Computed values

We ran r²SCAN on MgZrIn2 [No. 123] and found that its Fermi-level DOS projected onto Zr 4d orbitals (per eV per Zr atom) is 0.78, its Fermi-level DOS projected onto In 5s orbitals (per eV per In atom) is 0.024 and its Fermi-level DOS projected onto In 5p orbitals (per eV per In atom) is 0.13.